Crystal; Symmetry; Method; Remark; E_form [eV per atom]
ordered Cd₀.₇₅Hg₀.₂₅Se₀.₇₅Te₀.₂₅; P3m1, no. 156; PET-MAD-S 1.6 (machine-learned potential); -; -0.6
Al₆Ti₃ZrHf₂; C2/m, no. 12; HSE; -; -0.4
AuAg₂Li₃At₆; P31m, no. 157; r2SCAN-L; doubtful: it includes the strain energy of another functional's geometry; -0.8
BaCoNiP2; I-4m2; LAK; doubtful: it includes the strain energy of another functional's geometry; -0.7